GaN, Fe on the Ga site, charge 0, spin 5/2, about C3v symmetry, nucleus: Ga with 4 N at 1.95 to 1.96 Å, 5.19 Å from the atom with the most spin by DFT-HSE06 (remark: the isotropic part lacks core polarization) -> principal ⁶⁹Ga hyperfine value (smallest in size) -0.43 MHz, principal ⁶⁹Ga hyperfine value (middle in size) -0.83 MHz, principal ⁶⁹Ga hyperfine value (largest in size) -0.83 MHz